First-principles data

Within r2SCAN with semicore states, an In atom (bonded to 7 O at 2.19 to 2.37 Å) in amorphous In-Ga oxide (In:Ga = 1:1) (defect-free, quenched sample 4) (remark: such values missed their lab check, which had only other elements; a learned potential made the glass) is found to have a ¹¹⁵In quadrupole coupling C_Q (eQV_zz/h) of 115 MHz.

An In atom (bonded to 5 O; to 6 O without the defect; 2.56 Å from the defect) at an O vacancy (charge +2; the missing O was bonded to 2 In and 2 Zn; nearest metals In at 2.2 Å, Zn at 2.3 Å, Zn at 2.4 Å, In at 2.6 Å and Zn at 3.4 Å) in amorphous In-Zn mixed oxide with a molar In-to-Zn ratio of 1:2 was studied in r2SCAN meta-GGA (remark: such values missed their lab check, which had only other elements; a learned potential made the glass; includes a lasting rearrangement of the glass), where its ¹¹⁵In quadrupole coupling C_Q (eQV_zz/h) equals -219 MHz and its quadrupolar asymmetry equals 0.85.

Within LAK on r2SCAN geometries, an In atom (bonded to 6 O; 3.96 Å from the defect) at interstitial H (charge -1; as H on metal; nearest metals In at 1.9 Å, In at 2.0 Å, Ga at 2.8 Å, Ga at 3.0 Å and In at 3.5 Å) in amorphous In-Ga-Zn oxide (In:Ga:Zn = 3:2:1) (remark: such values missed their lab check, which had only other elements; a learned potential made the glass; the structure isn't a minimum in HSE06; usually not the lowest form at this charge) is found to have a ¹¹⁵In quadrupole coupling C_Q (eQV_zz/h) of 215 MHz.

Within HSE06 on r2SCAN geometries, an In atom (bonded to 6 O; to 5 O without the defect; 3.65 Å from the defect) at an O vacancy holding one H (charge -1; as H on metal; the missing O was bonded to 3 In; nearest metals In at 1.8 Å, In at 1.9 Å, In at 2.2 Å, In at 3.5 Å and In at 3.5 Å) in amorphous In2O3 (remark: such values missed their lab check, which had only other elements; a learned potential made the glass; it may ionize in a larger cell; metals trap two of the electrons, and in HSE06 such forms are almost never as stable as charge +1) is found to have a ¹¹⁵In quadrupole coupling C_Q (eQV_zz/h) of -168 MHz.

Within r2SCAN meta-GGA, an In atom (bonded to 6 O at 2.13 to 2.35 Å) in a-InGaZnO (In:Ga:Zn = 2:2:1) (quenched structure 3, no defects) (remark: such values missed their lab check, which had only other elements; a learned potential made the glass) is found to have a ¹¹⁵In quadrupole coupling C_Q (eQV_zz/h) of 138 MHz and a quadrupolar asymmetry of 0.30.

Within r2SCAN with semicore states, an In atom (bonded to 5 O at 2.08 to 2.20 Å) in amorphous In-Ga mixed oxide with a molar In-to-Ga ratio of 3:1 (quenched structure 3, no defects) (remark: such values missed their lab check, which had only other elements; a learned potential made the glass) is found to have a ¹¹⁵In quadrupole coupling C_Q (eQV_zz/h) of -192 MHz.

An In atom (neighbours O at 1.99, 2.02, 2.12, 2.18 and 2.56 Å; nearest metal Zn at 3.20 Å; 2.36 Å from the defect) at an O vacancy (charge +2; the missing O was bonded to 1 In, 1 Ga and 2 Zn; nearest metals Zn at 2.1 Å, Zn at 2.1 Å, In at 2.4 Å, Ga at 2.6 Å and In at 3.0 Å) in a-InGaZnO (In:Ga:Zn = 2:1:3) was studied in r2SCAN meta-GGA (remark: such values missed their lab check, which had only other elements; a learned potential made the glass), where its ¹¹⁵In quadrupole coupling C_Q (eQV_zz/h) equals -433 MHz and its quadrupolar asymmetry equals 0.33.

Within LAK on r2SCAN geometries, an In atom (bonded to 5 O; to 6 O without the defect; 2.44 Å from the defect) at an O vacancy (charge 0; the missing O was bonded to 2 In and 2 Zn; nearest metals In at 1.4 Å, Zn at 1.8 Å, In at 2.4 Å, Zn at 2.8 Å and In at 3.8 Å) in amorphous InGaZnO4 (remark: such values missed their lab check, which had only other elements; a learned potential made the glass; the sign means little, as η is near 1) is found to have a ¹¹⁵In quadrupole coupling C_Q (eQV_zz/h) of 206 MHz.

Within r2SCAN meta-GGA, an In atom (bonded to 5 O; 2.82 Å from the defect) at interstitial H (charge -1; as H on metal; nearest metals Zn at 1.7 Å, In at 2.0 Å, In at 2.8 Å, In at 3.0 Å and Zn at 3.1 Å) in amorphous In-Ga-Zn oxide (In:Ga:Zn = 5:1:6) (remark: such values missed their lab check, which had only other elements; a learned potential made the glass; usually not the lowest form at this charge) is found to have a ¹¹⁵In quadrupole coupling C_Q (eQV_zz/h) of -150 MHz and a quadrupolar asymmetry of 0.56.

Within LAK on r2SCAN geometries, an In atom (bonded to 5 O and 1 H; to 5 O without the defect; 2.07 Å from the defect) at interstitial H (charge -1; as H on metal; nearest metals Zn at 1.7 Å, In at 2.1 Å, Ga at 2.2 Å, In at 3.2 Å and In at 3.7 Å) in amorphous In-Ga-Zn oxide (In:Ga:Zn = 4:1:1) (remark: such values missed their lab check, which had only other elements; a learned potential made the glass; usually not the lowest form at this charge; includes a lasting rearrangement of the glass) is found to have a ¹¹⁵In quadrupole coupling C_Q (eQV_zz/h) of -428 MHz.

Within HSE06 on r2SCAN geometries, an In atom (with a share of the trapped electrons; neighbours O at 2.10, 2.13 and 2.27 Å; nearest metal In at 2.98 Å; 2.0 Å from the defect) at an O vacancy holding one H (charge -1; as H on metal; the missing O was bonded to 4 In; nearest metals In at 1.9 Å, In at 2.0 Å, In at 2.3 Å, In at 2.3 Å and Ga at 3.5 Å) in a-InGaZnO (In:Ga:Zn = 3:1:2) (remark: such values missed their lab check, which had only other elements; a learned potential made the glass; metals trap two of the electrons, and in HSE06 such forms are almost never as stable as charge +1; the sign means little, as η is near 1) is found to have a ¹¹⁵In quadrupole coupling C_Q (eQV_zz/h) of -280 MHz and a quadrupolar asymmetry of 0.95.

An In atom (bonded to 5 O at 2.09 to 2.26 Å) in a-InGaZnO (In:Ga:Zn = 10:1:1) (quenched structure 2, no defects) was studied in r2SCAN with semicore states (remark: such values missed their lab check, which had only other elements; a learned potential made the glass), where its ¹¹⁵In quadrupole coupling C_Q (eQV_zz/h) equals 375 MHz.

An In atom (bonded to 6 O at 2.12 to 2.33 Å) in a-InGaZnO (In:Ga:Zn = 3:1:1) (quenched structure 1, no defects) was studied in r2SCAN meta-GGA (remark: such values missed their lab check, which had only other elements; a learned potential made the glass), where its ¹¹⁵In quadrupole coupling C_Q (eQV_zz/h) equals 119 MHz and its quadrupolar asymmetry equals 0.75.

Within r2SCAN meta-GGA, an In atom (bonded to 6 O; 3.98 Å from the defect) at interstitial H (charge -1; as a hydroxyl; nearest metals Ga at 2.4 Å, In at 2.4 Å, Ga at 2.4 Å, In at 2.7 Å and Ga at 2.7 Å) in amorphous In-Ga mixed oxide with a molar In-to-Ga ratio of 2:1 (remark: such values missed their lab check, which had only other elements; a learned potential made the glass; the structure isn't a minimum in HSE06; metals trap two of the electrons, and in HSE06 such forms are almost never as stable as charge +1) is found to have a ¹¹⁵In quadrupole coupling C_Q (eQV_zz/h) of -86 MHz and a quadrupolar asymmetry of 0.54.

Within HSE06 on r2SCAN geometries, an In atom (bonded to 5 O; 2.66 Å from the defect) at an O vacancy holding two H (charge +2; as one H on metal and a hydroxyl; the missing O was bonded to 3 In; nearest metals In at 2.1 Å, In at 2.2 Å, In at 2.9 Å, Zn at 3.5 Å and In at 3.6 Å) in amorphous In-Zn mixed oxide with a molar In-to-Zn ratio of 1:5 (remark: such values missed their lab check, which had only other elements; a learned potential made the glass) is found to have a ¹¹⁵In quadrupole coupling C_Q (eQV_zz/h) of -298 MHz.

Within r2SCAN with semicore states, an In atom (bonded to 6 O at 2.18 to 2.28 Å) in amorphous In-Zn oxide (In:Zn = 1:1) (defect-free, quenched sample 2) (remark: such values missed their lab check, which had only other elements; a learned potential made the glass) is found to have a ¹¹⁵In quadrupole coupling C_Q (eQV_zz/h) of 199 MHz.

An In atom (bonded to 6 O; 3.29 Å from the defect) at interstitial H (charge -1; as H on metal; nearest metals Zn at 1.7 Å, In at 2.0 Å, Zn at 2.7 Å, In at 2.8 Å and In at 3.2 Å) in amorphous In-Zn mixed oxide with a molar In-to-Zn ratio of 2:1 was studied in HSE06 on r2SCAN geometries (remark: such values missed their lab check, which had only other elements; a learned potential made the glass; usually not the lowest form at this charge), where its ¹¹⁵In quadrupole coupling C_Q (eQV_zz/h) equals 117 MHz.

Within LAK on r2SCAN geometries, an In atom (bonded to 6 O at 2.14 to 2.37 Å) in a-InGaZnO (In:Ga:Zn = 4:2:3) (quenched structure 1, no defects) (remark: such values missed their lab check, which had only other elements; a learned potential made the glass) is found to have a ¹¹⁵In quadrupole coupling C_Q (eQV_zz/h) of 174 MHz.

An In atom (bonded to 6 O; 3.79 Å from the defect) at interstitial H (charge -1; as a hydroxyl; nearest metals Zn at 2.5 Å, In at 2.6 Å, Ga at 2.6 Å, Zn at 2.6 Å and Zn at 2.7 Å) in a-InGaZnO (In:Ga:Zn = 2:1:2) was studied in LAK on r2SCAN geometries (remark: such values missed their lab check, which had only other elements; a learned potential made the glass; it may ionize in a larger cell; metals trap two of the electrons, and in HSE06 such forms are almost never as stable as charge +1), where its ¹¹⁵In quadrupole coupling C_Q (eQV_zz/h) equals -267 MHz.

Within HSE06 on r2SCAN geometries, an In atom (bonded to 6 O; 2.67 Å from the defect) at interstitial H (charge +1; as a hydroxyl; nearest metals In at 2.6 Å, In at 2.7 Å, In at 2.9 Å, In at 3.0 Å and In at 3.2 Å) in amorphous In-Zn mixed oxide with a molar In-to-Zn ratio of 5:1 (remark: such values missed their lab check, which had only other elements; a learned potential made the glass; the sign means little, as η is near 1) is found to have a ¹¹⁵In quadrupole coupling C_Q (eQV_zz/h) of -232 MHz.

An In atom (with a share of the trapped electrons; neighbours O at 2.01, 2.10 and 2.22 Å; nearest metal Ga at 2.49 Å; 2.19 Å from the defect) at an O vacancy (charge 0; the missing O was bonded to 1 In and 2 Ga; nearest metals Ga at 1.6 Å, Ga at 1.8 Å, In at 2.2 Å, Ga at 3.2 Å and Ga at 3.5 Å) in amorphous In-Ga mixed oxide with a molar In-to-Ga ratio of 1:2 was studied in HSE06 on r2SCAN geometries (remark: such values missed their lab check, which had only other elements; a learned potential made the glass), where its ¹¹⁵In quadrupole coupling C_Q (eQV_zz/h) equals -523 MHz and its quadrupolar asymmetry equals 0.30.

Within r2SCAN meta-GGA, an In atom (bonded to 6 O at 2.13 to 2.24 Å) in a-InGaZnO (In:Ga:Zn = 1:3:2) (quenched structure 4, no defects) (remark: such values missed their lab check, which had only other elements; a learned potential made the glass; the sign means little, as η is near 1) is found to have a ¹¹⁵In quadrupole coupling C_Q (eQV_zz/h) of 144 MHz and a quadrupolar asymmetry of 0.90.

An In atom (bonded to 6 O at 2.10 to 2.38 Å) in a-InGaZnO (In:Ga:Zn = 2:1:1) (quenched structure 4, no defects) was studied in HSE06 on r2SCAN geometries (remark: such values missed their lab check, which had only other elements; a learned potential made the glass), where its ¹¹⁵In quadrupole coupling C_Q (eQV_zz/h) equals 225 MHz.